When Cu2SiTe3 [Cmc2_1] is calculated with DFT-PBEsol, the enthalpy of formation is -0.03 eV per atom. We ran MACE-MPA-0 (machine-learned potential) on ZnCd4S4Te [I-4] (remark: without LO-TO splitting) and found that its highest Γ-point phonon frequency is 266 cm⁻¹. We ran r2SCAN+D3(BJ)-ATM on RbIBrCl [R3m] and found that its ε_s is 9.8. When HfPbSe3Te [P3m1] ((0001) biaxial strain, ε = +0.8%) is calculated with r2SCAN+D3(BJ), the ε_zz (z normal to the (0001) plane) is -0.631 %. We ran PET-MAD-S 1.6 (machine-learned potential) on InGaAl2P4 [P3m1] and found that its V/N is 21.7 Å^3/atom. We ran PET-OMat-S (machine-learned potential) on Cs4STe [R-3m] and found that its enthalpy of formation is -1.02 eV per atom. When CsAgAsCl6 [C2] (+1% [001] uniaxial strain, lateral dimensions fixed) is calculated with DFT-PBEsol, the wavenumber of the lowest-lying optical phonon at the Brillouin zone centre (negative if imaginary) is 26.62 cm⁻¹. When Cd3SeSTe [C2221] is calculated with DFT-HSE06, the average distance from S to its 4 nearest neighbors is 2.575 Å. When ZrPb2S5Se [P3m1] (lattice fixed to that of ZrSn2S5Se) is calculated with rVV10 (remark: without LO-TO splitting), the highest Γ-point phonon frequency is 306 cm⁻¹. When Nb2C [P-3m1] is calculated with WC, the near-Fermi-level density of states (DOS, window half-width ≈ 0.2 eV) is 0.471 states/eV per atom and the average electron speed at the Fermi level is 2.922 10⁵ m/s. When MgZrAuAg [F-43m] is calculated with DFT-r2SCAN, the V/N is 18.8 Å^3/atom. We ran DD-r2SCANH on H2InCl5 [P1] and found that its calculated E_g is 6.93 eV. We ran DFT-PBEsol on Cd5S2SeTe2 [R3m] and found that its V/N is 29.0 Å^3/atom. When IrNiCuAl3 [P4mm] is calculated with DFT-PBEsol, the near-Fermi-level density of states (DOS, window half-width ≈ 0.2 eV) is 0.233 states/eV per atom, the G_VRH is 91.68 GPa, the VRH Young's modulus is 235.0 GPa, the elastic constant C11 is 265.5 GPa, the elastic constant C12 is 140.2 GPa and the elastic constant C13 is 139.1 GPa. We ran DFT-HSE06 on NaCaLuH6 [P-6] ((0001) biaxial strain, ε = -1%) and found that its calculated E_g is 4.22 eV. When HfSeH2 [R3m] is calculated with QSGW, the calculated E_g is 1.47 eV. We ran PET-OMat-S (machine-learned potential) on ScAgCuIn [F-43m] ((001) biaxial strain, ε = -2%) and found that its strain energy is 2.804 meV atom⁻¹ and its direction-averaged in-plane stress σ_ip (positive for tension) is -1.203 GPa. We ran WC on ZnPb2SnTe4 [P2/m] and found that its near-Fermi-level density of states (DOS, window half-width ≈ 0.2 eV) is 0.175 states/eV per atom. We ran DFT (LDA) on SbTe5 [P2/m] ((001) biaxial strain, ε = +1%) and found that its V/N is 31.5 Å^3/atom. When K2TeBr4I2 [I4/m] ((001) biaxial strain, ε = +1.5%) is calculated with DFT-PBEsol, the V/N is 36.2 Å^3/atom. When B3N2As [R32] is calculated with rev-vdW-DF2, the V/N is 13.3 Å^3/atom. We ran DFT-PBEsol on HgBe5S3Se3 [P3m1] and found that its enthalpy of formation is -0.74 eV per atom. We ran DFT-r2SCAN on CdNiC2O6 [R-3] and found that its enthalpy of formation is -1.48 eV per atom. When MgHf3N [Pm-3m] is calculated with DFT-PBEsol, the bulk modulus is 149 GPa.